Computed values

Pd diffusion in bulk fcc Cu by DFT (r2SCAN) (remark: this method missed its lab check) → migration barrier of the pair of substitutional Pd and a vacancy on Cu sites 0.95 eV